DFT results

Task: estimate the transition-state theory on optB88-vdW//r2SCAN+rVV10 result for the reaction OMe* + aniline → NHPh* + MeOH on low-cristobalite SiO2(101) carrying 4.9 surface-bound OCH3 species per nm² (1.63 nm² supercell, gas pressure 10 Pa) (remark: r2SCAN+rVV10 missed its lab check on sticking probabilities).
Answer: log10 of the site-normalised net rate (s⁻¹) at 150 °C, parallel reactions not considered -16.8, log10 of the site-normalised net rate (s⁻¹) at 250 °C, parallel reactions not considered -14.0, log10 of the site-normalised net rate (s⁻¹) at 350 °C, parallel reactions not considered -12.1 and log10 of the site-normalised net rate (s⁻¹) at 450 °C, parallel reactions not considered -10.7

Task: estimate the RPBE-D3//r2SCAN+rVV10 result for SiH2I2 on an initially clean, non-crystalline InGaZnO4 surface (undissociated, 0.86 molecules/nm²) (remark: not checked against measurements; one small patch, and a learned potential made the glass; at best metastable, as a reacted form is lower in r2SCAN+rVV10).
Answer: ΔE_ads (negative means binding) -1.10 eV

Q: What does ωB97M-V//r2SCAN+rVV10 give for the reaction Hf(NMe2)4 → Hf(NMe2)3* + NMe2* (Hf(NMe2)4 = tetrakis(dimethylamido)hafnium) at a full inhibitor layer of (dimethylamino)trimethylsilane (bound by SiMe3(NMe2) → SiC4H12N* + CH3*; 0.9 per nm²) on clean, unfunctionalized surface of amorphous Al2O3 (surface cell area 1.11 nm²) (remark: not checked against measurements; an unconfirmed saddle; one patch of a glass that a learned potential made)?
A: The apparent barrier (transition state vs. separated reactants) is -0.02 eV and the activation barrier from the adsorbed state is 1.22 eV.

Task: estimate the RPBE ΔSCF on r2SCAN+rVV10 geometries result for a Ru atom (bonded to 7 C, and to 3 Ru of the surface) of intact adsorbed tricarbonyl(1,3-cyclohexadiene)ruthenium on Ru(0001), with a quarter layer of O in hcp hollows (2×2) (coverage 0.99 per nm²) (remark: its lab check passed, but had no case like this; less sure for a transition metal in a compound).
Answer: EB(Ru 3d5/2) (EF = 0, calibrated to one experimental line) 280.68 eV and Ru 3d5/2 binding energy shift relative to the substrate peak 0.69 eV

Q: What does r2SCAN meta-GGA give for a defect pair of an O monovacancy and an Al atom occupying a Hf lattice site (VO–AlHf) in polar orthorhombic hafnium(IV) oxide [Pca21, no. 29] (most stable configuration of each charge state) (remark: not checked against measurements)?
A: The lowest diagonal component of the elastic dipole tensor in its principal axes, for charge state +1 and a Fermi level at the valence band edge (positive if it swells the crystal) is -7.7 eV, the middle eigenvalue of the elastic dipole tensor, charge state +1, EF at the valence band maximum (positive for lattice expansion) is -0.4 eV and the largest elastic dipole eigenvalue at charge +1, Fermi energy at the valence-band maximum (positive if the lattice expands) is 5.8 eV.

Task: estimate the r2SCAN molecular dynamics result for one impact of a neutral 15 eV Ar atom on rearranged form of amorphous Si3N4 with NH2 and NH (incident along the normal, aimed at a point 0.1 Å from the middle of the widest gap between the top atoms, on a line that passes 1.87 Å from H 2.1 Å below the top and 0.54 Å from N 3.1 Å below the top, slab at 0 K, depths below the host's highest atom, negative above it) (remark: the total energy wasn't well conserved; one trajectory, not a mean; a learned potential made the glass).
Answer: potential energy gained by the system at time 1.3 fs -0.04 eV, potential energy gained by the system at time 8.8 fs 0.01 eV, potential energy gained by the system at time 16.3 fs 0.58 eV, potential energy gained by the system at time 25.3 fs 4.14 eV, potential energy gained by the system at time 29.8 fs 6.13 eV and potential energy gained by the system at time 38.8 fs 6.82 eV

Q: What does HSE06 hybrid DFT give for a C dangling bond (backed by three Si) near the interface of SiO2 on the polar faces of 4H-SiC (0.8 Å into the 4H-SiC from interface 2, the C face, (000-1), of 4H-SiC against SiO2, total charge 0, reaction: C• + HF → C-F + H) (remark: one path at one site in one model; not checked against measurements)?
A: The ΔE‡ (forward) is 3.40 eV, the activation energy of the reverse reaction is 0.83 eV and the energy of reaction (final minus initial state) is 2.57 eV.

Q: What does rev-vdW-DF2 give for C interstitial inside the layer of free-standing monolayer 1T-SnS2 (remark: depends on the cell's size; the same atoms are lower as another defect; not checked against measurements)?
A: The formation energy when neutral (from graphite) is 3.00 eV.

Task: estimate the r2SCAN meta-GGA result for the P6₃mc phase of GaN with 1.39% of its nitrogen atoms replaced by silicon (6.1×10²⁰ cm⁻³) (periodic charge-neutral doping, pristine r2SCAN lattice constants, SOC not included) (remark: not checked against measurements).
Answer: doping-induced conduction band edge shift (aligned at the host cores) 0.064 eV, spectral weight retained by the conduction band edge 96 %, atom-projected weight of Si at the conduction band edge EC 0.5 % and exchange splitting of the conduction band minimum (minority minus majority spin) 0.008 eV

Task: estimate the binary-encounter-Bethe (BEB) theory on Hartree-Fock orbitals with an ωB97M-V threshold result for gaseous Ta(NtBu)(NEt2)3 (name: (tert-butylimido)tris(diethylamido)tantalum (TBTDET)) (remark: not checked against measurements; Hartree-Fock's electronic state may differ from DFT's).
Answer: total EI cross section (50 eV) 51.7 Å², total EI cross section (70 eV) 55.2 Å², total EI cross section (100 eV) 54.0 Å², total EI cross section (200 eV) 43.1 Å², total EI cross section (500 eV) 25.3 Å² and total EI cross section (1000 eV) 15.4 Å²

Task: estimate the HSE06 hybrid DFT result for a single nitrogen vacancy near the interface of fully strained Al0.25Ga0.75N on (0001)-oriented GaN (GaN side of interface 2, the N-face (000-1) of GaN facing Al0.25Ga0.75N, 6.2 Å in, 4 Ga neighbours) (remark: one site in one model; a metastable level; this method missed its lab check).
Answer: thermodynamic charge transition level ε(+2/+1) referenced to the Al0.25Ga0.75N valence band maximum 0.56 eV and Ec − E(+2/+1), Al0.25Ga0.75N 3.15 eV

Q: What does LAK on r2SCAN geometries give for an O atom (bonded to 4 Ga; 2.92 Å from the defect) at an O vacancy holding two H (charge +2; as one H on metal and a hydroxyl; the missing O was bonded to 3 Ga; nearest metals Ga at 1.8 Å, Ga at 1.9 Å, Ga at 2.4 Å, Ga at 3.1 Å and Ga at 3.5 Å) in Ga2O3 (amorphous) (remark: such values missed their lab check; a learned potential made the glass)?
A: The nuclear quadrupole coupling constant C_Q of ¹⁷O is 2.53 MHz.

Task: estimate the r2SCAN+rVV10 result for the etch step (*Si)3Si(OH) + H2O(g) + H2O(g) → (*Si)2Si(OH)2 + *SiH + H2O(g) (H2O breaking the Si-Si back bond, with a second H2O as the proton's relay) on (111)-oriented silicon in which every top surface atom carries one H atom (cell area 1.15 nm²).
Answer: lower limit on the imaginary-mode frequency νi at the saddle point 1172 1/cm

Q: What does r2SCAN + Landauer transport give for the C11b MoSi2(110)/O/C11b MoSi2(110) junction with 15.5 O atoms/nm² (bottom layer named first, in-plane close-packed directions parallel) (remark: this method missed its lab check on sharp joins of pure metals; an idealized interface; sensitive to the cell, as the crystal has few channels; a lower structure may exist)?
A: The resistance-area product is 81.0 fΩ m², the average reflection probability R is 90.1 % and the specific Landauer conductance (per unit area) is 0.01113 ×10¹⁵ S/m².

Task: estimate the r2SCAN meta-GGA result for a Zn atom (neighbours O at 1.87, 1.93, 2.04 and 2.14 Å; nearest metal Ga at 2.83 Å; 2.54 Å from the defect) at an O vacancy (charge +2; the missing O was bonded to 1 Ga and 2 Zn; nearest metals Zn at 2.1 Å, Ga at 2.5 Å, Zn at 2.5 Å, Ga at 2.6 Å and Ga at 3.7 Å) in non-crystalline Ga-Zn oxide of metal composition Ga:Zn = 1:2 (remark: not checked against measurements; a learned potential made the glass; without the cell's charged background, about 0.2 eV higher per unit of positive charge; with the core hole its sign may differ).
Answer: initial-state contribution to the Zn 1s binding energy shift from the average over Zn atoms in the defect-free film 0.51 eV and initial-state ΔBE(Zn 1s) vs. the same atom without the defect 0.58 eV

Q: What does transition-state theory on optB88-vdW//r2SCAN+rVV10 give for tricarbonyl(trimethylenemethane)ruthenium adsorbed on a full inhibitor layer of butylphosphonic acid (bound by BuPO3H2 → PC4H10O3* + ½ H2; 5.4 per nm²) on clean W(110) (surface cell area 1.48 nm²) (remark: not checked against measurements; with estimated vibrations)?
A: The log10(k_des/s⁻¹) for molecular desorption at 150 °C is 11.8 and the log10(k_des/s⁻¹) for molecular desorption at 250 °C is 12.9.